DFT results

At the HSE06 on r²SCAN+rVV10 geometries level, a vacuum-separated ZrO2 (100) slab containing 6 cation planes and constructed from the non-centrosymmetric orthorhombic structure (space group Pca2_1) (polar axis c, with 1 H2O taken up on each face per 26 Å² cell) (remark: not checked against measurements; sensitive to the arrangement of H; the k-mesh can miss a band edge) shows an electron affinity (from the bulk band edge, mean of both faces) of 2.43 eV.
At the transition-state theory on HSE06-D3(BJ)//r²SCAN+rVV10 level, bis(ethylbenzene)molybdenum adsorbed on a-TiO2 (4.1 OH/nm²) (1.46 nm² cell) (remark: not checked against measurements; an electron probably moves on adsorption; one patch of a glass that a learned potential made; the adsorbed molecule is an ion) shows a Arrhenius activation energy of molecular desorption (250 °C) of 1.90 eV, a log10 of the rate constant of molecular desorption in s⁻¹ (150 °C) of -4.2, a log10 of the rate constant of molecular desorption in s⁻¹ (250 °C) of 0.1, a log10 of the rate constant of molecular desorption in s⁻¹ (350 °C) of 3.1 and a log10 of the rate constant of molecular desorption in s⁻¹ (450 °C) of 5.2.
At the CCSD(T)//ωB97X-D3(BJ) level, the gas-phase dissociative ionization e⁻ + HfCp(OH) → HfCp + OH⁺ + 2 e⁻ (remark: not checked against measurements; spin-contaminated) shows a thermochemical threshold energy at 0 K of 18.56 eV.
At the HSE06 ΔSCF on r²SCAN+rVV10 geometries level, a surface O atom (bonded to Ga, and to Ta of the adsorbate; 0.3 Å above the adsorbate-free surface's top heavy atom) beside the adsorbed product of the step O-TaCl4* + H2O → O-TaCl3(OH)* + HCl (earlier: TaCl5 binds at O-H and loses Cl as HCl) on a-InGaZnO4 (6.9 OH/nm²) (coverage 0.86 per nm²) (remark: its lab check passed, but had no case like this; one small patch, and a learned potential made the glass; the surface is metastable, as it has a lower form; the product may have lower forms) shows a core-level O 1s binding energy (from the vacuum level of the adsorbate-free surface, calibrated to one measured line) of 536.26 eV and a core-level O 1s binding-energy shift (relative to the substrate's own line) of 1.73 eV.
According to r2SCAN, the Σ5 (210)[001] symmetric tilt grain boundary in C11b WSi2 (remark: not checked against measurements) has a grain boundary energy of 1.749 J/m² and an excess volume per area of 0.17 Å.
According to ωB97M-V//ωB97X-D3(BJ), TeO2⁻ formation by gas-phase elimination of atomic F from TeO2F⁻ (remark: not checked against measurements) has a dissociation energy at 0 K of 4.59 eV.
At the PBEsol ΔSCF on r²SCAN+rVV10 geometries level, an S atom (in C2H5S; bonded to C, and to 4 Ta of the surface) of reacted EtSH (split into C2H5S (on Ta) and H (on Ta)) on bare Ta(110) (coverage 0.81 per nm²) (remark: its lab check passed, but had no case like this; other products may be lower) shows a core-level S 2p3/2 binding energy (from the Fermi level, calibrated to one measured line) of 163.14 eV.
According to rev-vdW-DF2, surface-bound CH2CHCH2 on the Ni-terminated (100) plane of delta-phase Ni2Si (unit-cell axes b < a < c) (1.05 nm² cell) (remark: not checked against measurements; a forced packing, past saturation) has a mean formation energy per adsorbate (7.6 per nm², against CH4(g) and H2(g)) of 3.33 eV.